With r²SCAN, we obtain for C4 Cr1 Mo3 (No. 187) an elastic shear modulus of 245 GPa and a Young's modulus E of 597 GPa. With r²SCAN+rVV10, we obtain for T12-Ge an elastic shear modulus of 48 GPa and a Young's modulus E of 117 GPa. Measurements on Ge (Fd-3m) find a shear modulus of 56.4 GPa (treated as isotropic solid) and a Young's modulus of 131.6 GPa (isotropic aggregate from single-crystal elastic constants). With r²SCAN, we obtain for Fe3 Mn1 Pd4 (No. 99) an elastic shear modulus of 59 GPa and a Young's modulus E of 158 GPa. With r²SCAN, we obtain for O13 Y2 Zr5 (No. 1) an elastic shear modulus of 87 GPa and a Young's modulus E of 229 GPa. With r²SCAN, we obtain for K1 O2 Zr1 (No. 166) an elastic shear modulus of 68 GPa and a Young's modulus E of 169 GPa. With r²SCAN, we obtain for Fe2VAl (I4/mmm) an elastic shear modulus of 165 GPa and a Young's modulus E of 402 GPa. Calculations on As1 In1 Rb1 (No. 14) with r²SCAN+rVV10 yield an elastic shear modulus of 11 GPa and a Young's modulus E of 28 GPa. Calculations on Cu1 Sb1 Y1 (No. 194) with r²SCAN yield an elastic shear modulus of 53 GPa and a Young's modulus E of 131 GPa. With r²SCAN, we obtain for YNb2C3 (P63/mmc) an elastic shear modulus of 151 GPa and a Young's modulus E of 372 GPa. Calculations on Mn1 O4 Sm1 Sr1 (No. 107) with r²SCAN+U yield an elastic shear modulus of 76 GPa and a Young's modulus E of 196 GPa. Calculations on Fe3Al8 (C2/c) with r²SCAN yield an elastic shear modulus of 93 GPa and a Young's modulus E of 220 GPa. Calculations on Hf4 Mg1 N5 (No. 87) with r²SCAN yield an elastic shear modulus of 183 GPa and a Young's modulus E of 444 GPa. Calculations on Al2 Hf3 Pd1 (No. 227) with r²SCAN yield an elastic shear modulus of 64 GPa and a Young's modulus E of 165 GPa. With r²SCAN, we obtain for Al1 O6 W2 (No. 136) an elastic shear modulus of 153 GPa and a Young's modulus E of 390 GPa. With r²SCAN+U, we obtain for gamma-Fe2WO6 an elastic shear modulus of 85 GPa and a Young's modulus E of 224 GPa. Calculations on Ga2 Ge1 Se2 Si1 (No. 166) with r²SCAN+rVV10 yield an elastic shear modulus of 25 GPa and a Young's modulus E of 61 GPa.